Simulation summary

hybrid DFT (HSE06) predicts that Sr2ZrTiN4 [P4/nmm] has a calculated bandgap energy of 2.11 eV.
DFT (r2SCAN) gives Zr3NbO [Pm-3m] a modulus of rigidity (G) of 63 GPa and a Young's modulus (Y) of 166 GPa.
DFT (PBEsol) predicts that Mo6Co5Si2 [C2/m, No. 12] has an atomic volume of 12.4 Å3/atom.
DFT (r2SCAN) predicts that NaY2OF5 [P3m1, No. 156] has a ρ of 4.26 g/cm³, a decomposition energy ΔE_d (compound minus competing phases) of 77 meV atom⁻¹ and a cohesive energy of the solid of 5.84 eV/atom.